Computed values

compound & symmetry & method & remark & result \\
\hline
Pr$_{4}$YPt$_{2}$Bi & No. 140 & DFT-r2SCAN & 4f moments left out & net moment 0.0 μB/atom \\
YAuO$_{2}$ & No. 166 & DFT-HSE06 & - & net moment 0.0 μB/atom \\
TlBiO$_{3}$ & No. 148 & r²SCAN+rVV10 & - & volume 18 Å³/atom \\
Ba2Sr3O(O2)4 & C2 & DFT-r2SCAN & - & hole self-trapping energy 1.16 eV; depth of the self-trapped hole's level 2.54 eV \\